First-principles data

SO6I2 (space group C2/c, No. 15) / PBE+D3(BJ) (remark: doubtful) / directionally averaged hole effective mass (harmonic mean) 1.144 mₑ
Mg2CdZn3O6 (space group C2, No. 5) / GGA-PBE / directionally averaged hole effective mass (harmonic mean) 0.660 mₑ / Hill-averaged shear modulus G_H 37.55 GPa / Hill Young's modulus E_H 101.7 GPa / highest zone-center phonon frequency of the computed cell 528.0 cm-1 / mixing energy relative to CdZnO2 and MgZnO2 in the P-4m2 structure 3.357 meV atom⁻¹ / polycrystalline Poisson's ratio ν (Hill average) 0.354
AlInB4N6 (space group Cm, No. 8) / GGA-PBE / directionally averaged hole effective mass (harmonic mean) 1.232 mₑ / mixing energy relative to AlB2N3 and InB2N3 in the Cm structure 21.63 meV atom⁻¹
In6Se3TeS2 (space group Cm) / PBE+D3(BJ) / directionally averaged hole effective mass (harmonic mean) 0.168 mₑ / Hill-averaged shear modulus G_H 14.37 GPa / Hill Young's modulus E_H 36.34 GPa / highest zone-center phonon frequency of the computed cell 277.5 cm-1 / mixing energy relative to In2SeS and In2SeTe in the R3m structure -2.971 meV atom⁻¹
Pb4CdSTe4 (space group R3m, No. 160) / GGA-PBEsol / directionally averaged hole effective mass (harmonic mean) 0.203 mₑ
Ge2CSi3N8 (space group Pm, No. 6) / LDA / directionally averaged hole effective mass (harmonic mean) 1.094 mₑ
ScAlO3 (space group Imma) / r²SCAN / directionally averaged hole effective mass (harmonic mean) 1.312 mₑ
Sn2SSe3 (space group Pm, No. 6) / rev-vdW-DF2 / directionally averaged hole effective mass (harmonic mean) 0.585 mₑ
Zn6WTeN8 (space group Pm, No. 6) / GGA-PBEsol / directionally averaged hole effective mass (harmonic mean) 0.994 mₑ / mixing energy relative to Zn3WN4 and Zn3TeN4 in the Pmn21 structure 3.239 meV atom⁻¹
InAlGa2O6 (space group Cm) / GGA-PBE / directionally averaged hole effective mass (harmonic mean) 3.013 mₑ / mixing energy relative to InGa3O6 and InAl3O6 in the Cm structure 4.823 meV atom⁻¹
LiSrB3S6 (space group Cc, No. 9) / PBE+D3 / directionally averaged hole effective mass (harmonic mean) 1.841 mₑ
AlInP2 (space group P-4m2) / GLLB-SC / directionally averaged hole effective mass (harmonic mean) 0.299 mₑ
HfSSe (space group P2/m, No. 10) / GLLB-SC / directionally averaged hole effective mass (harmonic mean) 0.321 mₑ
Y2TaNbO8 (space group P2, No. 3) / GGA-PBE / directionally averaged hole effective mass (harmonic mean) 1.804 mₑ
ZnGeHf2O6 (space group R3, No. 146) / r²SCAN / directionally averaged hole effective mass (harmonic mean) 2.060 mₑ
YSc2AlN4 (space group P2/m, No. 10) / GGA-PBEsol (remark: doubtful: the gap is so narrow that the bands may be inverted) / directionally averaged hole effective mass (harmonic mean) 0.310 mₑ
ScGa3O6 (space group R-3) / GGA-PBEsol (remark: doubtful) / directionally averaged hole effective mass (harmonic mean) 2.239 mₑ
Tl6TaNbSe8 (space group P-43m) / GGA-PBE (remark: doubtful) / directionally averaged hole effective mass (harmonic mean) 0.770 mₑ
CsRbBrI (space group I4/mmm) / revPBE / directionally averaged hole effective mass (harmonic mean) 1.546 mₑ / mixing energy relative to Cs2BrI and Rb2BrI in the P4/mmm structure 5.147 meV atom⁻¹
Pb5SeTe4 (space group C2/m, No. 12) / GGA-PBE (remark: doubtful) / directionally averaged hole effective mass (harmonic mean) 0.141 mₑ
Sc3In2GaN6 (space group R3) / r²SCAN+D3(BJ) (remark: doubtful) / directionally averaged hole effective mass (harmonic mean) 2.014 mₑ
Cd2TeS (space group P-4m2, No. 115) / PBEsol+D3(BJ) / directionally averaged hole effective mass (harmonic mean) 0.184 mₑ / Hill-averaged shear modulus G_H 13.33 GPa / Hill Young's modulus E_H 36.92 GPa / mixing energy relative to CdTe and CdS in the F-43m structure 34.61 meV atom⁻¹ / polycrystalline Poisson's ratio ν (Hill average) 0.385 / longitudinal sound speed in the polycrystalline material 3.583 km/s
Al3InSb3As (space group R3m, No. 160) / GGA-PBEsol / directionally averaged hole effective mass (harmonic mean) 0.148 mₑ / Hill-averaged shear modulus G_H 27.94 GPa / Hill Young's modulus E_H 71.57 GPa / highest zone-center phonon frequency of the computed cell 329.9 cm-1 / mixing energy relative to In4Sb3As and Al4Sb3As in the P-43m structure 6.070 meV atom⁻¹ / empirically estimated Vickers hardness 4.220 GPa
SnPtS2Se2 (space group P2/m, No. 10), 2D sheet, 2 monolayers / LDA / directionally averaged hole effective mass (harmonic mean) 0.621 mₑ